crystal & symmetry & experiment & method & result \\
\hline
W$_2$ReB$_{12}$ & No. 63 & - & r2SCAN & reflectivity at 58.4 nm (TDDFT) 44.3 %; reflectivity at 30.4 nm (TDDFT) 0.68 %; TDDFT absorption depth at 58.4 nm 5.9 nm; TDDFT absorption depth at 30.4 nm 34.1 nm \\
gamma-Cu3Sn & Fm-3m & Cu3Sn (orthorhombic Cu3Ti type, Pmmn): density 8.9 g/cm³ & r2SCAN & ρ$_{calc}$ 9.13 g/cm³; E$_{hull}$ (compound itself excluded from the hull) 89 meV per atom; cohesive energy 3.65 eV atom⁻¹; DOS at the Fermi level 0.20 per eV per atom \\
MgCoH$_2$ & No. 123 & - & r2SCAN & largest atomic magnetic moment 0.90 Bohr magnetons; saturation magnetisation μ_0M_s 0.00 T; abs((N_↑ − N_↓)/(N_↑ + N_↓)) at E$_F$ 0.0 %; energy advantage of parallel spin alignment over the best alternative arrangement -27 meV per magnetic atom \\
LaRhGeSi & No. 63 & - & r2SCAN & V/N 19.9 A^3/atom \\
Li$_2$CrO$_2$F & No. 194 & - & r²SCAN+U & magnetization M 0.00 Bohr magnetons per atom \\
Hf$_2$In$_5$C & No. 166 & - & r²SCAN+rVV10 & ρ$_{calc}$ 9.15 g/cm³; E$_{hull}$ (compound itself excluded from the hull) 41 meV per atom; cohesive energy 4.67 eV atom⁻¹; DOS at the Fermi level 0.33 per eV per atom \\
MgGa$_2$Ge$_2$O$_8$ & No. 4 & - & r2SCAN & E$_{form}$ -2.06 eV atom⁻¹ \\
ordered Rb$_{0.5}$Li$_{0.5}$Cl & No. 129 & - & r²SCAN, of the electrons alone, at long wavelengths & optical birefringence 0.015; refractive index n 1.574 \\